We ran LDA+U on LiWO2 in R-3m and found that its mean density of states in a window of roughly ±0.2 eV centred on E_F is 0.208 states/eV per atom and its average Fermi velocity is 7.352 10⁵ m/s.
When SnPbGe2 in P-4m2 is calculated with DFT-r2SCAN (remark: doubtful), the mean density of states in a window of roughly ±0.2 eV centred on E_F is 0.075 states/eV per atom.
When GaSb in I-4m2 (-1.5% uniaxial strain along [110]) is calculated with DFT-PBEsol, the mean density of states in a window of roughly ±0.2 eV centred on E_F is 0.391 states/eV per atom, the average Fermi velocity is 12.05 10⁵ m/s and the tension-positive uniaxial stress is -1.805 GPa.
When TaCuAl2 in I4/mmm is calculated with DFT-PBE, the mean density of states in a window of roughly ±0.2 eV centred on E_F is 1.089 states/eV per atom and the average Fermi velocity is 2.737 10⁵ m/s.